First-principles data

compound	case	functional	remark	increase in resistance-area product over the clean boundary [fΩ m²]	RA product [fΩ m²]	average probability of electron reflection [%]	Landauer–Büttiker conductance per unit area [×10¹⁵ S/m²]
Si-doped Σ11(332)[1-10] symmetric tilt grain boundary in bcc Mo	taking the place of molybdenum atoms, 4.3 solute atoms per square nanometre	PBEsol + Landauer transport	the same calculation in r2SCAN missed its lab check on pure metals' clean boundaries; the solute changed the boundary's structure; may not be converged	0.078	0.963	54.5	0.5663